First-principles data

RbBeF3 (space group P212121), (001) surface, 18.8 Å film
functional: HSEsol
ionization potential: 8.9 eV

triclinic FrGaSSe (space group P$\bar{1}$)
functional: HSE06 hybrid DFT
lattice parameter a: 6.088 angstrom
b: 7.471 angstrom
c: 7.562 angstrom
mass per unit volume: 4.770 g/cc
mean nearest-neighbour (NN) spacing: 2.689 angstrom
shortest nearest-neighbor distance: 2.290 angstrom

YCoSi (space group P4/nmm), (100) surface, 3.9 Å film
functional: HSE06 hybrid DFT
DOS within ~0.2 eV of E$_{F}$: 0.621 states/eV per atom

Zn3CdHg6S2Te8 (space group Cm)
functional: Stillinger-Weber (force field)
Voigt–Reuss–Hill shear modulus: 17.27 GPa
Young's modulus E in the Hill approximation: 46.28 GPa
highest Γ-point phonon frequency of the simulation cell: 394.8 1/cm
ν$_{VRH}$: 0.340
polycrystalline longitudinal sound velocity: 3.151 km s⁻¹
polycrystalline transverse sound velocity: 1.550 km s⁻¹

orthorhombic MnBiS$_{2}$Cl(010) slab (space group Pnma), 5.7 Å film
functional: DFT (PBEsol)
remark: not the ground state
highest spin moment of any atom: 4.184 μB

tetragonal Hf$_{5}$AlPb$_{2}$(101) slab (space group I4/mcm), 12.3 Å film
functional: HSE06 hybrid DFT
remark: doubtful: it includes the strain energy of another functional's geometry
surface energy per unit area: 1.6 J/m^2

Ag2CuSbSe4 (space group I-42m), (100) surface, 8.6 Å film
functional: BEEF-vdW
theoretical electronic band gap: 0.0 eV

tetragonal GaAl$_{4}$N$_{2}$P$_{3}$ (space group I$\bar{4}$m2), Al-site Pb (site 1 of 2), 1 in 20
functional: PBEsol+D3(BJ)
theoretical E$_{gap}$ (HOMO-LUMO): 0.000 eV

cubic Cr$_{2}$Pt$_{6}$B(111) slab (space group Fm$\bar{3}$m), 13.8 Å film
functional: DFT (PBEsol)
DOS within ~0.2 eV of E$_{F}$: 0.949 states/eV per atom
spin polarisation in the vicinity of the Fermi level: 69.61 %
highest spin moment of any atom: 3.381 μB

hexagonal UPt$_{3}$(0001) slab, 5.0 Å film
functional: DFT-LDA
magnetic moment: 0.4 μB/atom

YBiO2F2 (space group P-4m2), neutral Y-on-Bi antisite, 24-atom cell, from the pure elements
functional: DFT (PBEsol)
formation enthalpy: -6.4 eV

rhombohedral Ta$_{2}$Co$_{3}$Au$_{2}$ (space group R$\bar{3}$m), neutral Co self-interstitial, 28-atom cell, from the pure elements
functional: PET-OMat-S (machine-learned potential)
formation enthalpy: 0.3 eV

orthorhombic Mn$_{3}$Ir$_{3}$Co$_{3}$Pb$_{2}$Si (space group Imm2)
functional: DFT (PBEsol)
K$_{0}$: 195 GPa

hexagonal Ir$_{3}$Co(11$\bar{2}$0) slab (space group P$\bar{6}$m2), 5.4 Å film
functional: r2SCAN meta-GGA
remark: doubtful
surface energy per unit area: 3.0 J/m^2

TiNiSi$_{2}$, (100) thin film, about 11 Å thick (on the ordered crystal's own axes), with Ta for the outermost Ti
functional: rev-vdW-DF2
DOS within ~0.2 eV of E$_{F}$: 0.664 states/eV per atom

orthorhombic Al$_{7}$P$_{3}$As$_{3}$Sb (space group Imm2)
functional: HSE06 hybrid DFT
theoretical largest energy gap near the Fermi level: 1.495 eV
theoretical E$_{gap}$ (HOMO-LUMO): 1.495 eV

tetragonal Pd$_{3}$Ni$_{3}$GeSi$_{5}$ (space group P4mm), neutral O interstitial, 48-atom cell
functional: optPBE-vdW
DOS within ~0.4 eV of E$_{F}$: 0.313 states/eV per atom

MnPt3O6 (space group Cmmm), neutral O vacancy (4-fold site), 30-atom cell, from the pure elements
functional: AM05
remark: not the ground state; doubtful: it includes the strain energy of another functional's geometry
formation enthalpy: 2.6 eV

monoclinic In$_{6}$SnP$_{4}$As$_{2}$Sb (space group C2), close pair
functional: DFT (PBEsol)
remark: doubtful: the reference from which the result counts may be unsound
pairwise interaction energy ΔE$_{int}$ (positive = repulsive): -0.029 eV

wurtzite boron monophosphide, B-site Mn, 1 in 36
functional: r2SCAN meta-GGA
total spin moment per cell: 4 μB
highest spin moment of any atom: 3.252 μB

tetragonal Nb$_{2}$Co$_{2}$GaSb(110) slab (space group I$\bar{4}$2d), 6.1 Å film
functional: r2SCAN+rVV10
work function φ: 4.2 eV

CsCl-type PdCu, Pd-site Ag, 1 in 16
functional: DFT (PBEsol)
substitutional energy: 0.1 eV

orthorhombic Ca$_{2}$TiPt$_{3}$Si$_{4}$ (space group C222), Pt-site Cu (4-fold site), 1 in 9
functional: r2SCAN+rVV10
substitutional energy: 1.7 eV

orthorhombic LaCuO$_{3}$(010) slab (space group Pbcm), 12.6 Å film
functional: DFT (PBEsol)
electron affinity (EA): 4.1 eV

orthorhombic Rh$_{2}$Ni$_{3}$(001) slab (space group Immm), 19.2 Å film
functional: r2SCAN meta-GGA
mean nearest-neighbour (NN) spacing: 2.521 angstrom
slab thickness d between the centres of the outermost atoms: 17.85 angstrom
shortest nearest-neighbor distance: 2.491 angstrom

CoZnSn, (100) thin film, about 10 Å thick (on the ordered crystal's own axes)
functional: r2SCAN meta-GGA
DOS within ~0.2 eV of E$_{F}$: 0.602 states/eV per atom

tetragonal Pt$_{4}$Cu$_{3}$Sn (space group I4/mmm), neutral vacant Cu site (next to 4 Cu and 8 Pt), 32-atom cell
functional: BEEF-vdW
DOS within ~0.4 eV of E$_{F}$: 0.396 states/eV per atom

Th2S2SeH2 (space group R-3m), sheet, 3 layers
functional: PET-OMat-S+D3(BJ) (machine-learned potential)
cleavage energy E$_{cl}$: 0.4 J/m^2

rhombohedral Ti$_{2}$Pt$_{3}$Zn$_{2}$(0001) slab (space group R$\bar{3}$m), 13.2 Å film
functional: optPBE-vdW
DOS within ~0.2 eV of E$_{F}$: 0.505 states/eV per atom

trigonal Zr$_{2}$TaC$_{2}$N (space group P3m1)
functional: r2SCAN meta-GGA
lattice parameter a: 3.250 angstrom
c: 7.948 angstrom

hexagonal Ce$_{3}$CoAlS$_{7}$ (space group P6$_{3}$)
functional: MGGAC
DOS within ~0.4 eV of E$_{F}$: 0.411 states/eV per atom
spin polarisation in the vicinity of the Fermi level: 72.41 %
highest spin moment of any atom: 2.238 μB

tetragonal NdSbTe (space group P4/nmm)
functional: MACE-MPA-0 (machine-learned potential)
volume per atom: 30 Å³ per atom